Ge2SiC (P3m1), (11-20) surface, 3.5 Å film / r²SCAN+rVV10 / ionization potential (IP) 4.59 eV